Computed values

formula; symmetry; case; method; remark; result
rhodium (Rh); Fm-3m, no. 225; Pb substitutional (PbRh); PBEsol + defect scattering theory; -; dilute-limit defect resistivity per at.% 3.46 μΩ cm per at.%
chlorine transfer to the surface (MoCl5* → MoCl4* + Cl*) on tetragonal MoSi2(112) with Si termination and an initial Si adatom density of 16.9 nm⁻²; -; simulation cell of 1.24 nm² in the surface plane; rev-vdW-DF2; "this method missed its lab check on clean surfaces' barriers; the layer has a lower arrangement that the search missed; the surface itself rearranges; counts from the reactant's rearranged layer; the top may be too high, as its layer is in a higher form than the reactant's"; "apparent activation energy relative to the gas-phase reactant -2.64 eV; change in transition-state energy from the clean surface, with both energies relative to the gas 0.76 eV"
amorphous In-Ga-Zn oxide (In:Ga:Zn = 4:2:3); -; "In atom (neighbours O at 2.08, 2.13, 2.14, 2.16 and 2.18 Å; nearest metal In at 3.24 Å; 2.47 Å from the defect) at an O vacancy (charge +2; the missing O was bonded to 1 In, 1 Ga and 2 Zn; nearest metals Zn at 2.1 Å, In at 2.5 Å, Ga at 2.6 Å, Zn at 2.7 Å and Zn at 3.5 Å)"; r²SCAN; "not checked against measurements; a learned potential made the glass; includes a lasting rearrangement of the glass; without the cell's charged background, about 0.2 eV higher per unit of positive charge; with the core hole its sign may differ"; "In 1s XPS binding energy shift (initial-state approximation) referenced to the mean of all In sites in the defect-free film 0.35 eV; In 1s binding energy shift without final-state effects, relative to the same atom in the absence of the defect 0.42 eV"
amorphous SiO2 with 4.1 OH per nm²; -; "band of the rock of CH2 bonded to C and N (mixed with the rock of CH3 bonded to C; 2 modes per cell) at the reacting site after the step O-H* + O-Hf(NEtMe)3* → (O)2Hf(NEtMe)2* + HNEtMe (earlier: Hf(NEtMe)4 binds at O-H and loses NEtMe as HNEtMe), 1.5 nm² cell"; rev-vdW-DF2; "such values missed their lab check in r2SCAN+rVV10; one small patch, and a learned potential made the glass; the product may have lower forms"; intensity-weighted mean harmonic frequency 777 cm⁻¹
Si–H bond oxidation in SiHF2-H by aqueous HO2⁻; -; reactants plus 3 explicit H2O, etchant conc. 1 M, multistep oxidative route; ωB97M-V/SMD//B3LYP-D4; "this method missed its lab check; probably too high, as this functional overestimates saddles with a long O-O bond"; "in vacuo electronic energy contribution to the free energy of activation at 25 °C 79.8 kJ/mol; continuum solvation contribution to the Gibbs energy of activation at 25 °C 12.8 kJ/mol; zero-point correction to the Gibbs free energy barrier at 25 °C -12.1 kJ/mol; finite-temperature enthalpy correction to the Gibbs free energy barrier (without ZPVE) at 25 °C 0.6 kJ/mol; entropic contribution (−TΔS‡) to the Gibbs free energy of activation at 25 °C 1.1 kJ/mol"
amorphous In-Ga-Zn-O (In:Ga:Zn = 2:1:3); -; "O atom (bonded to 1 In and 4 Zn; to 1 In and 3 Zn without the defect; 3.31 Å from the defect) at an O vacancy holding one H (charge -1; as H on metal; the missing O was bonded to 1 In and 2 Zn; nearest metals Zn at 1.9 Å, Zn at 2.2 Å, In at 2.4 Å, In at 2.8 Å and Zn at 3.1 Å)"; r²SCAN; "such values missed their lab check; a learned potential made the glass; it may ionize in a larger cell; metals trap two of the electrons, and in HSE06 such forms are almost never as stable as charge +1"; "¹⁷O quadrupolar coupling constant C_Q -1.87 MHz; asymmetry ηQ of the quadrupole coupling tensor 0.88"
glassy Zr2Al2O7; -; reaction Al-O + H2O → Al-OH + H-O of one molecule with one Al-O bond, one scissile bond (1.81 Å, chosen for a low TS), attacked Al center bound to 5 O, leaving-group O to 1 Al and 2 Zr at 101° and 125° to the scissile bond; r2SCAN+rVV10; "this method missed its lab check on reaction energies; a learned potential made the glass; other bonds change too; the search is unsure in glasses with a metal; the attacked bond doesn't fully break"; "reaction Gibbs energy at 25 °C and 1 bar partial pressure of each gas 0.43 eV; reaction Gibbs energy at 400 °C and 1 bar partial pressure of each gas 1.09 eV; reaction Gibbs energy at 900 °C and 1 bar partial pressure of each gas 1.94 eV"
hydroxylated α-Al2O3(0001), with 15.3 bridging OH per nm²; -; "F atom (bonded to B; accepting 2 H bonds from O; one of 3 alike) of intact adsorbed BF3, coverage 0.73 per nm²"; HSE06 ΔSCF on r2SCAN+rVV10 geometries; its lab check passed, but had no case like this; binding energy Eb of the fluorine 1s level with respect to the vacuum level of the surface without adsorbates (calibrated to one measured line) 690.50 eV
H3O⁺-mediated hydrolysis of the Si–C bond of the SiC or SiCO model cluster Si(OH)3-CH2SiH3 in water; -; extra explicit waters: 3, etchant: 1 M, mechanism: direct (no adduct), path: alternative to the lowest found; r2SCAN-D4/SMD//B3LYP-D4; "this method missed its lab check; probably too high, as the hydronium must stay beside the bond"; Gibbs energy of activation at 25 °C taken as the largest increase from the reactants or any preceding minimum 146.1 kJ/mol
4H-silicon carbide; -; Ag substitutional on Si (AgSi), Wyckoff 2b site, 4-fold coordinated by C, mean neighbour distance 1.89 Å; DD-RSH-CAM; -; photoluminescence linewidth at 300 K for recombination of a conduction-band electron with the defect in charge state 0 0.35 eV
tetragonal P42/nmc Hf0.5Zr0.5O2 with Mg substituting 6.25% of the cation sites and charge-compensating vacancies on 3.12% of the O sites; -; relaxed lattice parameters and positions (zero stress), one Hf15Zr15Mg2O62 SQS, no configurational averaging; r2SCAN+rVV10; -; "effective CN of O 3.4; mean bond distance of O to its bonded neighbours 2.139 Å"
SiClF3 on the Si/Ti-terminated C54 TiSi2(131) surface (a < b < c setting); -; -; optB88-vdW//rev-vdW-DF2; the same calculation in rev-vdW-DF2 missed its lab check on binding energies; "G_ads (harmonic), 10 Pa, 200 °C 0.51 eV; G_ads (harmonic), 10 Pa, 300 °C 0.75 eV; G_ads (harmonic), 10 Pa, 400 °C 0.98 eV"
reduced-density amorphous InGaZnO4 (ρ = 5.24 g cm⁻³); -; "Ga atom (bonded to 4 O; 3.09 Å from the defect) at an O vacancy holding two H (charge 0; as two H on metals; the missing O was bonded to 2 In and 2 Zn; nearest metals Zn at 2.1 Å, In at 2.2 Å, Zn at 2.6 Å, In at 3.2 Å and Ga at 3.4 Å)"; r²SCAN; "not checked against measurements; a learned potential made the glass; includes a lasting rearrangement of the glass; with the core hole its sign may differ"; "Ga 1s XPS binding energy shift (initial-state approximation) referenced to the mean of all Ga sites in the defect-free film -0.02 eV; Ga 1s binding energy shift without final-state effects, relative to the same atom in the absence of the defect 0.01 eV"
pair of bare Ru(0001) and, as its reference, amorphous SiO2 with 4.1 OH/nm²; -; initial uptake of tricarbonyl(trimethylenemethane)ruthenium with no inhibitor, precursor pressure of 10 Pa; transition-state theory on rev-vdW-DF2//r2SCAN+rVV10 (no better than guessing on published processes); "this method missed its lab check on sticking probabilities; first steps on ideal surfaces, not a film's selectivity; one patch of a glass that a learned potential made; the limits are for a further step that takes 1 s or no time; the reference surface relaxed to a lower form; the slab has a lower form; this approach missed its lab check on selectivity; uptake on Ru(0001) may be too high"; "lower bound on log10 of the ratio of uptake rates, Ru(0001) to SiO2, at 250 °C 7.9; lower bound on log10 of the ratio of uptake rates, Ru(0001) to SiO2, at 350 °C 7.5; upper limit of the log10 uptake-rate ratio Ru(0001)/SiO2 at 250 °C 10.3; upper limit of the log10 uptake-rate ratio Ru(0001)/SiO2 at 350 °C 11.6"
the gas-phase dissociation tBu-amd⁺ (rearranged) → CH3CNC(CH3)3⁺ + NtBu; -; parent molecule: the neutral radical of the N,N'-di-tert-butylacetamidinato ligand; ωB97M-V//ωB97X-D3(BJ); not checked against measurements; dissociation energy D_0 3.27 eV
N_O in an amorphous-ZrO2 stack with TiN(001) electrodes on both sides; -; at interface 1, 2.1 Å away from the last atomic plane of the electrode, bonded to 1×Ti and 3×Zr, 8.6×10¹³ cm⁻²; HSE; "one site in one model; includes another atom's leaving its site; includes a wider rearrangement of the stack; another form of the defect shifts it differently; the oxide holds a little charge at the Fermi level; only its sign was checked against measurements"; electron barrier shift (positive for an increase in effective work function) -0.21 eV
TaF2* + NH* formation from Ta(NH)F2* on the (10-11) plane of ε-TaN with a terminating N layer; -; -; r2SCAN+rVV10//rev-vdW-DF2; "the same calculation in rev-vdW-DF2 missed its lab check; the saddle has no imaginary mode on a rigid slab"; intrinsic activation energy of the surface step, from the adsorbed reactant 0.75 eV
free-standing GeO2(100) thin film (rutile, P42/mnm, 8 cation layers); -; zero adsorbate coverage; one-shot HSE06 on r2SCAN+rVV10 orbitals and geometries; "this method missed its lab check; the k-mesh can miss a band edge"; ionisation potential from the bulk valence band maximum averaged over the two faces 9.54 eV
Mg-substituted m-phase Hf0.5Zr0.5O2 (P21/c) with a Mg cation fraction of 3.12% and a compensating O-vacancy fraction of 1.56%; -; in-plane cell vectors of the polar phase's (001) plane scaled by -3% biaxial strain, own orientation of lowest energy, one special quasi-random Zr16Hf15MgO63 cell; LDA; not checked against measurements; "tr(ε^S)/3 (static, relative) 17.1; static κ normal to the film at fixed strain, long axis out-of-plane, 2-fold axis in-plane 14.8; tr(ε∞)/3 5.12; smallest principal component of the clamped static dielectric tensor 14.6; intermediate principal component of the static permittivity tensor (clamped) 17.8; highest principal component of the static clamped-strain permittivity 19.0"
amorphous In-Ga oxide (In:Ga = 3:1); -; "O atom (bonded to 3 In and 1 Ga; 2.87 Å from the defect) at interstitial H (charge -1; as H on metal; nearest metals Ga at 1.7 Å, In at 1.7 Å, Ga at 2.6 Å, In at 2.9 Å and In at 3.4 Å)"; r²SCAN; "not checked against measurements; a learned potential made the glass; usually not the lowest form at this charge; includes a lasting rearrangement of the glass; without the cell's charged background, about 0.2 eV higher per unit of positive charge; with the core hole its sign may differ"; "O 1s XPS binding energy shift (initial-state approximation) referenced to the mean of all O sites in the defect-free film 0.04 eV; O 1s binding energy shift without final-state effects, relative to the same atom in the absence of the defect 0.06 eV"
m-HfO2 (001) slab in vacuum (P21/c, 6 cation layers); -; surface loading of 2 H2O for every 26 Å² of each face; LDA on r2SCAN+rVV10 geometries; the same calculation in r2SCAN+rVV10 missed its lab check; "surface energy γ (mean of both faces, relative to the crystal and free H2O at 0 K) -0.41 J m⁻²; E_ads per H2O on the clean slab (negative if exothermic) -1.970 eV"
gas-phase ligand exchange between SiCl4 and SiH4 to form SiHCl3 and SiH3Cl; -; -; ωB97M-V//ωB97X-D3(BJ); not checked against measurements; ΔH‡(298 K) relative to separated reactants on the singlet surface 188.5 kJ/mol
copper dialuminide (CuAl2); I4/mcm, no. 140; vacancy-mediated Al self-diffusion jump, jump vector (-0.32, 0, -0.5) in fractional coordinates, jump length 3.07 Å; LAK + a wind-force scattering model; the same calculation in r2SCAN missed its lab check; K (= Z*w·ρ, j ∥ jump direction, negative along the electron flow) -106 μΩ-cm
the aqueous conversion of [Cu(C5H8NO2)(H2O)] (T-shaped, singlet, ligand bound by 1 amine N and 1 carboxyl O) to [Cu(C5H8NO2)(H2O)2] (T-shaped, singlet, ligand bound by 1 amine N); -; "balanced by liquid water; ligand, in any protonation state: L-prolinate"; ωB97M-V/SMD//B3LYP-D4 with 12 explicit outer waters and a learned potential's vibrations; "not checked against measurements; unsure by about 10 kJ/mol"; ΔG° at 25 °C 13.0 kJ/mol
tetragonal P42/nmc Hf0.5Zr0.5O2 with Ga substituting 6.25% of the cation sites and charge-compensating vacancies on 1.56% of the O sites; -; in-plane cell vectors of the polar phase's (111) plane scaled by -2% biaxial strain, own orientation of lowest energy, one special quasi-random Hf15Zr15Ga2O63 cell; r2SCAN+rVV10; the tetragonal cell is distorted, and is tetragonal only on average; "effective CN of O 3.2; mean bond distance of O to its bonded neighbours 2.116 Å"
anatase TiO2 supercell of 8 formula units with 2 Al and 2 Ta substituting for Ti; -; lowest-energy configuration found, zero stress, space group C222, axes of the ideal anatase cell with a ≤ b; GGA-PBEsol; the same calculation in PBEsol on the r2SCAN+rVV10 structure missed its lab check; "clamped-ion permittivity ε∞,a 5.46; electronic dielectric constant ε∞ along b 5.46; ε^∞_cc 5.19"
cuprite (cuprous oxide); -; Mg substitutional on Cu (MgCu), each chemical potential set to the energy per atom of the pure element; rev-vdW-DF2 with HSE06 band edges; not checked against measurements; "formation energy (EF = Eg/2) -1.76 eV; most stable charge state with the Fermi level at midgap 1 e"
single Mn atom on freestanding 1H-phase TaS2 monolayer with two S vacancies on opposite faces at nearest sites; -; -; r2SCAN+rVV10 on rev-vdW-DF2 geometries; "this method missed its lab check; noisy, as this method makes the sheet falsely magnetic"; "depth of the deepest binding site below the free-atom energy (positive if bound) 3.57 eV; saddle-point energy for permeation relative to the free atom -1.17 eV; energy relative to an adatom on the pristine sheet at its deepest site -0.22 eV; transition-state energy for passing through the sheet, relative to an adatom on the pristine sheet 2.18 eV"
hydrogenated amorphous silicon carbonitride (SiCN:H) with 21% H (modelled as Si46N32C26H28); -; reaction Si-C + H2O → Si-OH + H-C of one molecule with one Si-C bond, at one 1.92 Å bond picked as typical, with the attacked Si bonded to 1 H, 1 N and 2 C, and the leaving C to 4 Si at angles of 97°, 111° and 119° to the bond; transition-state theory on r2SCAN+rVV10; "not checked against measurements; the glass is a bond-switching model; no tunnelling or back reaction"; "log10 of the attempt frequency in s⁻¹ at 25 °C, including the zero-point energy factor 14.5; log10 of the attempt frequency in s⁻¹ at 400 °C, including the zero-point energy factor 13.7; log10 of the attempt frequency in s⁻¹ at 900 °C, including the zero-point energy factor 13.4"
reaction RhCl(CO)2* + Si* → Rh(CO)2* + SiCl* on Si-terminated MnP-type RhSi(011) (axes b < a < c); -; -; rev-vdW-DF2; this method puts whole depositions too far uphill; ΔEr (each adsorbed species calculated separately) -0.29 eV
free-standing 2H-MoTe2 monolayer with Pd at the Mo site; -; -; HSE; such values missed their lab check; "(0/−) charge transition level above the VBM 1.02 eV; (0/−) charge transition level below the CBM 0.55 eV; vacuum-aligned ε(0/-1) -4.20 eV"
amorphous Si3N4 film surface with NH2 and NH site densities of 4.3 and 4.3 nm⁻², respectively; -; "reaction [C4H7O2]* + Ru(EtCp)2 → EtCp* + [C4H7O2]Ru(EtCp) (Ru(EtCp)2 = bis(ethylcyclopentadienyl)ruthenium) at a full inhibitor layer of butanoic acid (bound by nPrCOOH + NH2* → C4H7O2* + NH3; 4.3 per nm²), lateral cell area: 1.16 nm²"; rev-vdW-DF2//r2SCAN+rVV10; "not checked against measurements; from a constrained structure, not a true saddle; its edge-sharing tetrahedra may be unusually reactive; one patch of a glass that a learned potential made; the slab has a lower form"; "transition-state energy relative to the separated reactants 7.63 eV; activation energy from the adsorbed state 8.37 eV"